Crystal, Space group, System, Method, Remark, Result
InP, -, "phosphorus-site boron (B_P), neutral, 2 unpaired electrons", r2SCAN + T-matrix, "not checked against measurements; leaves out scattering by the defect's spin or reorientation; rough, as its electronic state depends on the k-points; sensitive to a small gap between the defect's levels", "lowest frequency of resonant phonon scattering, identified from phase shifts, sharp or broad 1.0 THz"
amorphous indium-gallium oxide (1:2 In:Ga), -, "O atom (bonded to 1 In and 2 Ga at 1.87 to 2.09 Å), defect-free, quenched sample 5", LAK on r2SCAN geometries, such values missed their lab check; a learned potential made the glass, C_Q(¹⁷O) 3.74 MHz
outward Cl diffusion at Ti5Si3(0001) (Si/Ti termination), -, "2.1 Cl atoms/nm², from its most stable site up to 2.15 Å deep to that on the surface", BEEF-vdW on rescaled rev-vdW-DF2 geometries, "not checked against measurements; run without spin, though it may be magnetic", overall barrier height excluding zero-point energy 1.66 eV
quartz (SiO2), P3221, "iridium interstitial (Ir_i), charge +2, spin 1/2, about C1 symmetry, nucleus: Ir with 5 O at 2.01 to 2.47 Å, part of the defect and with the most spin", PBEsol on HSE06 geometries, -, site spin magnetisation (Voronoi-cell integration) 0.796 electrons
4H-SiC, -, "carbon-on-silicon antisite defect next to silicon-site titanium (C_Si–Ti_Si), 4H polytype, charge -1, spin 1/2, on the quasi-cubic site of Si and the quasi-cubic site of Si, about C1 symmetry, nucleus: Si with 4 C at 1.83 to 1.90 Å, 3.03 Å from the atom with the most spin", HSE06 hybrid DFT, the isotropic part lacks core polarization, ²⁹Si A-tensor principal component of least magnitude -40.4 MHz; middle principal silicon-29 HFC value by magnitude -41.0 MHz; largest-magnitude principal value of the ²⁹Si hyperfine tensor -43.5 MHz
pristine Si0.5Ge0.5(100) with buckled dimers in a p(2×2) arrangement, -, "O atom (bonded to 2 Si of the surface) of reacted RuO4 (split into ORu (on Ge and Si), 2 × O (on Ge and Si) and O (on Si)), coverage 0.82 per nm²", HSE06 ΔSCF on r2SCAN+rVV10 geometries, "its lab check passed, but had no case like this; one random arrangement of the alloy; other products may be lower", BE(O 1s) relative to E_vac of the surface prior to adsorption (single-line experimental calibration) 536.35 eV
the gas-phase protolysis MoH2(EtCp)2 + N2H4 → MoH2(NH2NH)(EtCp) + EtCpH, -, EtCpH: 1-ethylcyclopentadiene, r2SCAN-D4//ωB97X-D3(BJ), the same calculation in ωB97M-V missed its lab check on transition metals' reaction enthalpies, enthalpy change of the reaction at 298 K 130.5 kJ/mol
monoclinic ZrO2, P21/c, "oxygen-site carbon next to zirconium-site titanium (C_O–Ti_Zr), charge -1, spin 1/2, on the O site with 4 Zr at a mean 2.21 Å, about C1 symmetry, nucleus: Ti with 6 O at 1.91 to 2.42 Å and 1 C at 1.99 Å, part of the defect, 1.99 Å from the atom with the most spin", DD-PBE0 on HSE06 geometries, not checked against measurements; this charge is never the stable one, ⁴⁷Ti QCC -52.3 MHz
the reaction SiCl4* → SiCl3* + Cl* on Si-terminated TaSi2(10-12) precovered with 11.8 Si per nm², -, 1.53 nm² cell, RPBE//rev-vdW-DF2, "DFT didn't follow the whole path; the reactant is unbound in this method, so this means little", transition-state energy relative to the adsorbed reactant 0.67 eV
fcc Cu Σ7(321)[-111] symmetric tilt GB with Co solute, -, "substituting for Cu, 4.18 solute atoms per nm²", DFT-LDA, the solute's site lies off the boundary plane, moment on the Co solute atom 1.08 μ_B
luzonite Ga3AlAs4, P-43m, "Pb on Al's site, an ordered alloy, with the pure elements as reservoirs", HSE06 hybrid DFT, not checked against measurements, "E_form (E_F at midgap) 2.09 eV; energetically most favorable charge state, Fermi level halfway between VBM and CBM 1 e; E_form at the VBM (q = +1) 1.25 eV; E_form at the VBM (q = 0) 2.71 eV"
"GaN(10-10) with OH singly capping each uppermost Ga and H singly capping each uppermost N, at an adsorbed HF loading of 2.0 per nm²", -, "reaction HF(g) → HF(surface, split or whole), 0.99 nm² cell", rev-vdW-DF2//r2SCAN+rVV10, "not checked against measurements; a rebuilt layer, which a real surface needn't reach", "avg. reaction energy, zero to current coverage -0.99 eV; ΔE_r averaged over the coverage interval starting at 1.0 nm⁻² and ending at this coverage -0.86 eV"